Within r2SCAN+rVV10//rev-vdW-DF2, CH3NH* → CH2NH* + H* on Mo(111) (remark: the same calculation in rev-vdW-DF2 missed its lab check) is found to have an E_TS − E_IS, with the adsorbed reactant as initial state of 0.69 eV.

the reaction Rh(MeCp)(chd)* → Rh(cyclo[C(CH2)CHCHCHCH])(chd)* + H* on Rh(111) (chd: 1,3-cyclohexadiene) was studied in r2SCAN+rVV10//rev-vdW-DF2 (remark: the same calculation in rev-vdW-DF2 missed its lab check; the slab's lower magnetic state isn't used), where its E_TS − E_IS, with the adsorbed reactant as initial state equals 0.31 eV and its transition-state energy relative to the gas-phase reactant equals -1.42 eV.

Within optB88-vdW//rev-vdW-DF2, H loss from cyclo[C(CH3)(NCH3)N(CH3)SiH]* to the surface, giving cyclo[C(CH3)(NCH3)N(CH3)Si]* + H*, on Ir(111) (remark: the same calculation in rev-vdW-DF2 missed its lab check; a bond is so stretched that an adsorbate may be little more than its pieces) is found to have an E_TS − E_IS, with the adsorbed reactant as initial state of 0.51 eV.

Within optB88-vdW//rev-vdW-DF2, the reaction Ta(NH3)Cp(CO)2* → TaCp(CO)2* + NH3* on N-terminated ε-TaN(10-11) (remark: the same calculation in rev-vdW-DF2 missed its lab check; a bond is so stretched that an adsorbate may be little more than its pieces; a pose with a barely broken bond is lower; the barrier may be far too high, as the path may not begin at the reactant's lowest pose; only an estimate, as no saddle converged) is found to have an E_TS − E_IS, with the adsorbed reactant as initial state of 0.27 eV.

Within RPBE//rev-vdW-DF2, the reaction Ru(PhEt)(chd)* → Ru(cyclo[C(CHCH3)CHCHCHCHCH])(chd)* + H* on Ru(0001) precovered with 7.5 NH per nm² (1.59 nm² cell, PhEt: ethylbenzene, chd: 1,3-cyclohexadiene) (remark: the reactant is unbound in this method, so this means little) is found to have an E_TS − E_IS, with the adsorbed reactant as initial state of 2.17 eV.

Within optB88-vdW//rev-vdW-DF2, the reaction Cu(dmap)2* → Cu(dmap)* + dmap* on Cu(111) (dmap: 1-dimethylamino-2-propoxide) (remark: the same calculation in rev-vdW-DF2 missed its lab check; the saddle has no imaginary mode on a rigid slab) is found to have an E_TS − E_IS, with the adsorbed reactant as initial state of 0.27 eV and a transition-state energy relative to the gas-phase reactant of -2.24 eV.

Within optB88-vdW//rev-vdW-DF2, CHNH2* dissociation to CNH2* + H* over the hexagonal MoSi2(10-11) surface with Si termination (remark: the same calculation in rev-vdW-DF2 missed its lab check) is found to have an E_TS − E_IS, with the adsorbed reactant as initial state of 0.73 eV.

Within optB88-vdW//rev-vdW-DF2, the elementary step Al(N(CH3)2)(C2H5)2* → N(CH3)2* + Al(C2H5)2* on Al3Ti(110) with Al termination (remark: the same calculation in rev-vdW-DF2 missed its lab check) is found to have an E_TS − E_IS, with the adsorbed reactant as initial state of 1.02 eV and a transition-state energy relative to the gas-phase reactant of -0.88 eV.

cleavage of a bond to H in SiH2N(C(CH3)(NCH3))(CH3)* forming SiHN(C(CH3)(NCH3))(CH3)* and H* on nickel (111) was studied in r2SCAN+rVV10//rev-vdW-DF2 (remark: the same calculation in rev-vdW-DF2 missed its lab check), where its E_TS − E_IS, with the adsorbed reactant as initial state equals 0.11 eV.

Within rev-vdW-DF2, the surface reaction CNH_ads → NH_ads + C_ads at the Si-terminated (110) surface of Mo5Si3 (remark: this method missed its lab check) is found to have an E_TS − E_IS, with the adsorbed reactant as initial state of 1.35 eV.

the reaction Al(iPr-amd)(C2H5)* → Al(iPr-amd)* + C2H5* on Al/Co-terminated CoAl(110) (iPr-amd: N,N'-diisopropylacetamidinate) was studied in r2SCAN+rVV10//rev-vdW-DF2 (remark: the same calculation in rev-vdW-DF2 missed its lab check; the slab's lower magnetic state isn't used; the top lies below the separated reactants or products), where its E_TS − E_IS, with the adsorbed reactant as initial state equals -0.08 eV.

the reaction Co(NO)* → Co* + NO* on Co/Si-terminated CoSi(100) precovered with 15.4 Si per nm² (lateral cell area: 1.17 nm²) was studied in optB88-vdW//rev-vdW-DF2 (remark: the same calculation in rev-vdW-DF2 missed its lab check on clean surfaces' barriers; the surface itself rearranges; the program warned about an electronic state; the layer rearranges into a higher form than its reference, and a lower one may exist), where its E_TS − E_IS, with the adsorbed reactant as initial state equals 0.87 eV and its coverage-induced shift of the transition-state energy from its clean-surface value, both relative to the gas phase equals -0.97 eV.

SiH2I* dissociation into SiHI* and H* on the Si-terminated C49-TiSi2(021) surface (a < c < b) was studied in rev-vdW-DF2 (remark: this method missed its lab check), where its E_TS − E_IS, with the adsorbed reactant as initial state equals 0.31 eV.